Calculated properties

gas-phase protonolysis Ir(hfac)(CO)2 + N2H4 → Ir(NH2NH)(CO)2 + Hhfac, Hhfac: hexafluoroacetylacetone (enol), hfac: hexafluoroacetylacetonate / transition-state theory with Eckart tunneling on r2SCAN-D4//ωB97X-D3(BJ) (remark: the same calculation in ωB97M-V missed its lab check on rates) / base-10 logarithm of the limiting high-pressure rate constant k∞ in cm³ molecule⁻¹ s⁻¹ at 100 °C -21.0 / base-10 logarithm of the limiting high-pressure rate constant k∞ in cm³ molecule⁻¹ s⁻¹ at 200 °C -19.7 / base-10 logarithm of the limiting high-pressure rate constant k∞ in cm³ molecule⁻¹ s⁻¹ at 300 °C -18.9 / base-10 logarithm of the limiting high-pressure rate constant k∞ in cm³ molecule⁻¹ s⁻¹ at 400 °C -18.3
hydroxylated (001) surface of anatase TiO2 with 4.7 terminal OH groups per nm², Ti atom (in C3H8O2Ti; bonded to 2 O, and to 2 O of the surface) of the adsorbed product of the step (O)2Ti(OiPr)2* + H2O → (O)2Ti(OH)(OiPr)* + iPrOH (earlier: Ti(OiPr)4 binds at O-H and loses OiPr as iPrOH, then the grafted group loses OiPr as iPrOH to another O-H), at a coverage of 0.78/nm² / r2SCAN on r2SCAN+rVV10 geometries (remark: the real surface's full reconstruction is left out; the product may have lower forms) / Bader effective charge of titanium in the ground state 2.25 e / final-state Bader charge of Ti, including the core-hole charge 2.06 e / increase in the adsorbate's Bader electron population with the core hole (an overestimate of the charge transfer) 0.61
bixbyite In2O3 [Ia-3], Ge on In's site next to Zn on In's site, in its lowest form at each charge / HSE06 hybrid DFT (remark: not checked against measurements) / change in defect formation energy at -1.5% volumetric strain under hydrostatic deformation, charge state 0 -233 meV / change in defect formation energy at +1.5% volumetric strain under hydrostatic deformation, charge state 0 216 meV / ΔEf at -2% biaxial strain in the (001) plane, lowest-energy defect orientation, q = 0 -337 meV / ΔEf at +2% biaxial strain in the (001) plane, lowest-energy defect orientation, q = 0 243 meV / strain-induced shift in formation energy for the lowest-energy defect orientation, uniaxial stress along [110], -1% strain, q = 0 -86 meV / strain-induced shift in formation energy for the lowest-energy defect orientation, uniaxial stress along [110], +1% strain, q = 0 25 meV
(101) α-cristobalite SiO2 bearing 4.9 NH2 groups per nm², etch step (*O)3Si(NH2) + HCl(g) → (*O)2SiCl(NH2) + *OH (HCl breaking the Si-O back bond), 1.63 nm² surface cell / r2SCAN+rVV10 (remark: a proton is already shared or passed in the adsorbed state; the surface is metastable, as it has a lower form) / ZPE correction to Ea (adsorbed state → TS) 0.02 eV / ΔZPE for reactant adsorption 0.13 eV
decomposition of surface-bound H2O to surface-bound OH and H on Mo(110) with 6.2 coadsorbed I atoms per nm², surface cell area 1.12 nm² / r2SCAN+rVV10//rev-vdW-DF2 (remark: the same calculation in rev-vdW-DF2 missed its lab check on clean surfaces' barriers; any barrier to entering the layer is left out) / apparent activation energy relative to the gas-phase reactant 0.05 eV
solid Cr(tBu-amd)2(C4H6N3) (C4H6N3 has SMILES Cc1n[n-]c(C)n1), molecular crystal, space group C2/c, 2 formula units per primitive cell / r2SCAN+rVV10//rev-vdW-DF2 (remark: the same calculation in rev-vdW-DF2 missed its lab check on differences between like compounds; melting and decomposition are ignored) / common logarithm of the equilibrium vapor pressure in Pa at 25 °C -7.5 / common logarithm of the equilibrium vapor pressure in Pa at 150 °C 0.2 / common logarithm of the equilibrium vapor pressure in Pa at 200 °C 2.1 / common logarithm of the equilibrium vapor pressure in Pa at 250 °C 3.6 / equilibrium sublimation temperature at p = 1 Torr 475 K
CH3CH(CH3)CH3* → CH3CH(CH2)CH3* + H* on Al/Cu-terminated θ-CuAl2(101) / r2SCAN+rVV10//rev-vdW-DF2 (remark: not checked against measurements) / ΔE_rxn (species adsorbed separately) -0.01 eV
aqueous HF etching of the Si–O bond in Si(C(CH3)3)(OH)2-OSiH3, a cluster model of a low-κ film or silane monolayer, 3 added explicit waters, c(etchant) = 1 mol/L, along the associative path / LC-ωPBE-D3(BJ)/SMD//B3LYP-D4 (remark: this method missed its lab check) / largest free energy barrier at 25 °C measured from the reactants or any preceding minimum 82.4 kJ mol⁻¹ / log₁₀(k_TST/s⁻¹) per bond (25 °C, [etchant] = 1 M) -1.6
the aqueous oxidation of the Si-H bond of Si(OSiH3)(SiH3)2-H (a cluster model of silicon's native oxide) by H2O2 with NH3, 3 further explicit waters, etchant at 1 mol/L, its parts already together, multistep oxidation / ωB97M-V/SMD//B3LYP-D4 (remark: this method missed its lab check; the change with temperature is unreliable; probably too high, as this functional overestimates saddles with a long O-O bond) / largest free energy barrier at 80 °C measured from the reactants or any preceding minimum 93.5 kJ mol⁻¹ / log10 k (Eyring, per bond, k in s⁻¹, 80 °C, 1 M preassociated etchant) -1.0
beta-Ga2O3 [C2/m], C on O's site next to Zn on Ga's site, in its lowest form at each charge / r2SCAN meta-GGA (remark: the pair may not be bound; not checked against measurements) / relaxation volume ΔV_rel of the -1 charge state, Fermi energy at the valence band edge 9.0 Å^3 / relaxation volume for q = -1, EF at the CBM 1.8 Å^3 / linear strain dependence of the formation energy under in-plane biaxial tension on (001), defect charge -1, Fermi level pinned at the valence band edge -303 meV/% / slope of defect formation energy vs. tensile strain, uniaxial stress along [100], charge -1, Fermi level at the valence band edge -111 meV/%
non-crystalline Al2O3 layer over a non-crystalline InGaZnO4 underlayer, Al atom (bonded to 4 O at 1.77 to 1.85 Å and 1 Cl at 2.36 Å; bonded to the added Cl; 0.3 Å into the amorphous InGaZnO4 from the interface) at an O vacancy with added 2 Cl (charge 0; 0.4 Å into the amorphous InGaZnO4 from the interface) in a stack / HSE06 ΔSCF (remark: atoms' shifts narrowly missed their lab check; one small model of the interface; includes a wider rearrangement of the stack; the frozen core made Al's shifts 12% off in test molecules; the band offset between the layers probably has the wrong sign) / Al 2p core-level shift with respect to the mean binding energy in the interior of a-Al2O3 without the defect -0.36 eV
Hf(NEtMe)4 adsorbed on bare Ti(0001), coverage 0.64 per nm², intact / r2SCAN+rVV10 (remark: the slab's magnetism is unchecked; the slab's magnetism is probably much exaggerated; at best metastable, as a reacted form is lower in r2SCAN+rVV10; some Bader basins are ill defined) / adsorbate net charge from Bader analysis -1.03 e
reaction Ir(hfac)(CO)2* → Ir(CF3C(O)CC(CF3)O)(CO)2* + H* on Ir(211) precovered with 4.4 Al per nm², 1.82 nm² cell, hfac: hexafluoroacetylacetonate / RPBE//rev-vdW-DF2 (remark: the barrier may be too high, as the path starts above the reactants' lowest state) / apparent activation energy relative to the gas-phase reactant -0.88 eV
acidic H3O⁺-promoted hydrolysis of GeH(GeH3)(OH)-GeH3 in water breaking the Ge-Ge bond (cluster model of Ge), 3 extra explicit H2O, [etchant] = 1 M, direct route, no adduct / ωB97M-V/C-PCM//B3LYP-D4 (remark: this method missed its lab check; probably too high, as the hydronium must stay beside the bond) / complexation free energy at 25 °C (reactant complex minus separated reactants) 27.1 kJ mol⁻¹ / free energy of the activated complex relative to the isolated reactants, Ge-O bond forming as the Ge-Ge bond breaks with H transfer, 25 °C 188.2 kJ mol⁻¹ / G(product complex) − G(separated reactants) at 25 °C 38.9 kJ mol⁻¹
Si-Br cleavage reaction between the HF2⁻ anion and halogen-etched silicon in aqueous media (cluster model: Si(SiH3)3-Br), no additional explicit H2O molecules, 1 mol/L etchant, associative route / DLPNO-CCSD(T)/CBS//B3LYP-D4 plus ωB97M-V/SMD solvation (remark: this method missed its lab check; no saddle was found, so a constrained structure stands in for it; with so few waters the separated reactants lie too high, so the etchant seems too reactive) / G(TS1) − G(separated reactants) for Si–F bond formation with H transfer at 25 °C 27.2 kJ mol⁻¹ / Gibbs free energy of TS2 (Si–Br bond cleavage) relative to the separated reactants at 25 °C -28.5 kJ mol⁻¹
OH⁻-mediated ring-opening rupture of the Si-Si bond SiH(OH)-SiH2 in SiH(OH)(SiH2)5 in aqueous solution, a cluster model of a-Si, 3 added explicit waters, c(etchant) = 1 mol/L, along the associative path / PBE0-D3(BJ)/SMD//B3LYP-D4 (remark: this method missed its lab check; the change with temperature is unreliable) / log₁₀(k_TST/s⁻¹) per bond (80 °C, [etchant] = 1 M) 3.6
gaseous AlCl, name: aluminium monochloride / binary-encounter-Bethe (BEB) theory on Hartree-Fock orbitals with an ωB97M-V threshold (remark: this method missed its lab check) / peak electron-impact total ionization cross section (TICS) 6.76 Å²
amorphous 10:1:1 indium-gallium-zinc oxide, O atom (bonded to 3 In and 1 Zn; 3.35 Å from the defect) at an O vacancy (charge +2; the missing O was bonded to 4 In; nearest metals In at 2.0 Å, In at 2.2 Å, In at 2.3 Å, In at 2.3 Å and Ga at 3.4 Å) / HSE06 on r2SCAN geometries (remark: such values missed their lab check; a learned potential made the glass) / C_Q (e²qQ/h) of ¹⁷O -1.55 MHz
a layer of atomic F on the ferromagnetic Co(0001) surface, 10.5 F atoms/nm² / BEEF-vdW on rescaled rev-vdW-DF2 geometries (remark: the same calculation in rev-vdW-DF2 missed its lab check on pure metals; metastable, as a structure with another adatom moved lies lower) / per-F average adsorption energy relative to gaseous HF minus one-half gaseous H2, negative if exothermic -0.39 eV
acid-promoted hydrolysis of the Zr–N linkage in ZrF3-NH2, a molecular model of surface-oxidised zirconium nitride, by H3O⁺ in the aqueous phase, 1 M etchant, +3 explicit H2O, hydrolytic cleavage / ωB97M-V/C-PCM//B3LYP-D4 (remark: this method missed its lab check; the metal has fewer neighbors than in many solids, so may react far more easily than its film; the metal may hold too few waters; ωB97M-V's barriers on metals are below measured ones) / largest free energy barrier at 25 °C measured from the reactants or any preceding minimum 37.9 kJ mol⁻¹ / log₁₀(k_TST/s⁻¹) per bond (25 °C, [etchant] = 1 M) 6.2
InP, Mg_In–P_In, charge +1, Cs symmetry, local vibrational mode: the 2nd highest of 12 found about its light atoms / r2SCAN meta-GGA (remark: further local modes may be missing) / harmonic wavenumber shift Δν̃ of the ²⁶Mg-labelled defect relative to the ²⁴Mg defect -0.3 1/cm
polar Pca2₁ phase of Hf0.5Zr0.5O2 with 6.25 cat.% Y and 3.12 cat.% W, σ = 0, one Zr15Hf14Y2WO64 SQS supercell, coherent polarization reversal with polar/spacer layer exchange / DFT-LDA (remark: not checked against measurements) / activation barrier for ferroelectric switching 43.7 meV per formula unit / energy difference between the reversed and initial states at fixed dopant positions 0.0 meV per formula unit / half the switched polarization along c 55.8 μC/cm²
amorphous HfO2 with 6.7 F per nm², etch step *HfF5 + HF(g) → *HfF5-F + H (on 1 O) (HF splitting its H-F bond), at a site where one Hf atom starts bonded to F at 1.89, F at 2.06, F at 2.09, F at 2.15, F at 2.16, O at 1.96 Å, 1.19 nm² cell / HSE06-D3(BJ)//r2SCAN+rVV10 (remark: not checked against measurements; an adsorbed atom ends beneath the surface; one patch of a glass that a learned potential made; one site of one small amorphous model; the surface is metastable, as it has a lower form) / energy change for the same dissociation on going from isolated reactants to the most stable product identified (whose bonding need not match the equation) -0.72 eV
RuSi [Pm-3m], sheared along [11-1] on (123), cell otherwise free to relax / r2SCAN meta-GGA (remark: past the first instability in r2SCAN) / frequency of the softest non-translational phonon mode in a small supercell under 14% shear strain (negative values denote imaginary modes) -2.52 THz / frequency of the softest non-translational phonon mode in a small supercell under 21% shear strain (negative values denote imaginary modes) -4.16 THz